DFT results

Task: estimate the PET-OMAD-S (machine-learned potential) result for HfSi7C8 (P3m1).
Answer: lowest q = 0 optical phonon frequency ν_opt (minus sign if imaginary) -88.52 cm^-1